DFT results

formula	space group	theory	theoretical electronic band gap E<sub>g</sub> with SOC included [eV]
Ca2InBi4	I4/mmm	r2SCAN+rVV10	0.00
ordered HfSb<sub>0.5</sub>As<sub>0.5</sub>	#194	DFT-r2SCAN	0.00
Ag<sub>4</sub>Au<sub>5</sub>In	#123	DFT-r2SCAN	0.00
Ti2Ta3W	P-1	DFT-r2SCAN	0.00
AgBi<sub>4</sub>Pd<sub>3</sub>Sr<sub>2</sub>	#115	r2SCAN+rVV10	0.00
Al<sub>2</sub>CuFeIr<sub>2</sub>Zr<sub>2</sub>	#115	DFT-r2SCAN	0.00
Co<sub>3</sub>Ga<sub>4</sub>Hf<sub>2</sub>	#69	DFT-r2SCAN	0.00
La4SiTe3	P2/c	DFT-HSE06	0.00